Calculated properties

With r2SCAN, we obtain for HgZnSeS (I212121) a ΔH_f of -0.56 eV per atom. With r²SCAN+U, we obtain for Cu2MgTiO4 (C2/m) an elastic shear modulus of 56 GPa and a Young's modulus (Y) of 149 GPa. Calculations on Cu2S (P43212) (temperature: 600, bands: hse06, carriers: holes, doping: 19) with strained cells' levels (r²SCAN, without spin-orbit coupling) yield a hole deformation potential Ξ_h of 2.6 eV. With r2SCAN, we obtain for CuZn2Au3Si2Te8 (P-4) a magnetization M of 0.00 Bohr magnetons per atom. Calculations on Cd4SiAs4 (I41/amd) with HSE06 yield a calculated bandgap energy of 0.90 eV. With r²SCAN+U, we obtain for Be19CrO20 (P42/mmc) a lowest optical phonon frequency of 32 cm^-1. Calculations on Mg2AsI3Br4 (P-3) with r²SCAN with independent particles and HSE06's gap, at 589 nm yield a Δn at 589 nm (for hν < direct E_g) of 0.170 and a refractive index at 589 nm (for photon energies below the direct gap) of 2.04. With r²SCAN+rVV10, we obtain for Sn3GeSe4 (Pm) (temperature: 300) a κ_L,c(300 K) from DFT (r2SCAN) + phonon BTE of 1.31 W/mK. Calculations on Sc15Ti16N32 (P-4m2) (wavelength: 633, thickness: 10) with r²SCAN, for the best-conducting or the mean polarisation yield a lowest plasmon energy ħω_p (highest-conductivity or averaged polarization) of 1.82 eV. Calculations on CsGe2Br5 (P1) with r²SCAN+rVV10 yield an atomic volume of 33.9 Å^3/atom. Calculations on Hg2Sn17 (Fd-3m) with r²SCAN+rVV10 yield an atomic volume of 35.6 Å^3/atom. Calculations on TiGeO4 (P2/c) with r2SCAN yield a magnetization M of 0.00 Bohr magnetons per atom. With Boltzmann equation in r²SCAN, we obtain for MgGe2O5 (Pmma) (temperature: 300) a Tr(κ_L)/3 at 300 K from DFT (r2SCAN) and the Boltzmann transport equation of 14.48 W/mK, a lattice thermal conductivity along the least conductive direction at 300 K (r2SCAN) of 7.33 W/mK, a κ_L,max/κ_L,min (r2SCAN, 300 K) of 3.7, a mean relative phonon linewidth at 300 K (r2SCAN) of 1.6 % and a fraction of the phonon thermal conductivity carried by interband tunneling at 300 K (r2SCAN BTE) of 2.20 %. With full matrix elements in PBEsol, on HSE06's bands, we obtain for 1T-HfS2 (P-3m1) (carriers: electrons) an electron mobility calculated with full electron–phonon matrix elements of 39 cm2/V·s. With r2SCAN, we obtain for the (001) surface of Fe2CoNi3Pt3 (C2) a specific surface energy of 1.88 J m-2. Calculations on CsKNaAlH2F4 (I-4m2) with r²SCAN+rVV10 yield a magnetization M of 0.00 Bohr magnetons per atom.